DFT results

Formula & Space group & Case & Functional & Mean nearest-neighbour (NN) distance of boron for a coordination number of 4 [Å] \\
\hline
AlBBi$_4$In$_4$P$_2$ & C222 & 2 + 2 superlattice & r2SCAN & 2.443 \\